a-In–Ga–Zn–O with cation ratio In:Ga:Zn = 1:3:2, 12 In atoms, defect-free, quenched sample 8 by DFT (r2SCAN) (remark: such values missed their lab check, which had only other elements; a learned potential made the glass) -> average magnitude of the ¹¹⁵In quadrupole coupling constant C_Q over all In atoms 206 MHz, mean indium-115 quadrupolar coupling magnitude C_Q for the 4 atoms with 5 oxygen nearest neighbours 222 MHz, mean indium-115 quadrupolar coupling magnitude C_Q for the 8 atoms with 6 oxygen nearest neighbours 198 MHz
amorphous In-Ga-Zn oxide (In:Ga:Zn = 3:1:1), 42 In atoms, defect-free, quenched sample 7 by DFT (r2SCAN) (remark: such values missed their lab check, which had only other elements; a learned potential made the glass) -> average magnitude of the ¹¹⁵In quadrupole coupling constant C_Q over all In atoms 214 MHz, mean indium-115 quadrupolar coupling magnitude C_Q for the 16 atoms with 5 oxygen nearest neighbours 253 MHz, mean indium-115 quadrupolar coupling magnitude C_Q for the 24 atoms with 6 oxygen nearest neighbours 187 MHz
a-In–Ga–Zn–O with cation ratio In:Ga:Zn = 4:1:1, defect-free by r2SCAN with semicore states (remark: such values missed their lab check, which had only other elements; a learned potential made the glass) -> average magnitude of the ¹¹⁵In quadrupole coupling constant C_Q (mean of 7 melt-quenched structures) 216 MHz, site-averaged absolute QCC (C_Q) of In-115, minimum among 7 quenched structures 199 MHz, highest per-sample mean magnitude of the ¹¹⁵In nuclear quadrupole coupling constant C_Q across 7 quenched samples 230 MHz, 1σ of the mean absolute ¹¹⁵In C_Q over 7 quenched samples 10 MHz
amorphous In-Ga oxide (In:Ga = 1:2), 24 In atoms, defect-free, quenched sample 4 by HSE06 on r2SCAN geometries (remark: such values missed their lab check, which had only other elements; a learned potential made the glass) -> average magnitude of the ¹¹⁵In quadrupole coupling constant C_Q over all In atoms 217 MHz, mean indium-115 quadrupolar coupling magnitude C_Q for the 10 atoms with 5 oxygen nearest neighbours 224 MHz, mean indium-115 quadrupolar coupling magnitude C_Q for the 13 atoms with 6 oxygen nearest neighbours 210 MHz
amorphous In-Zn mixed oxide with a molar In-to-Zn ratio of 1:3, 18 In atoms, defect-free, quenched sample 7 by HSE06 on r2SCAN geometries (remark: such values missed their lab check, which had only other elements; a learned potential made the glass) -> average magnitude of the ¹¹⁵In quadrupole coupling constant C_Q over all In atoms 193 MHz, mean indium-115 quadrupolar coupling magnitude C_Q for the 10 atoms with 5 oxygen nearest neighbours 196 MHz, mean indium-115 quadrupolar coupling magnitude C_Q for the 7 atoms with 6 oxygen nearest neighbours 189 MHz
a-In–Ga–Zn–O with cation ratio In:Ga:Zn = 2:1:2, 28 In atoms, defect-free, quenched sample 6 by DFT (r2SCAN) (remark: such values missed their lab check, which had only other elements; a learned potential made the glass) -> average magnitude of the ¹¹⁵In quadrupole coupling constant C_Q over all In atoms 189 MHz, mean indium-115 quadrupolar coupling magnitude C_Q for the 4 atoms with 4 oxygen nearest neighbours 237 MHz, mean indium-115 quadrupolar coupling magnitude C_Q for the 13 atoms with 5 oxygen nearest neighbours 200 MHz, mean indium-115 quadrupolar coupling magnitude C_Q for the 11 atoms with 6 oxygen nearest neighbours 160 MHz
amorphous In-Zn oxide (In:Zn = 1:1), 36 In atoms, defect-free, quenched sample 5 by HSE06 on r2SCAN geometries (remark: such values missed their lab check, which had only other elements; a learned potential made the glass) -> average magnitude of the ¹¹⁵In quadrupole coupling constant C_Q over all In atoms 188 MHz, mean indium-115 quadrupolar coupling magnitude C_Q for the 16 atoms with 5 oxygen nearest neighbours 211 MHz, mean indium-115 quadrupolar coupling magnitude C_Q for the 19 atoms with 6 oxygen nearest neighbours 167 MHz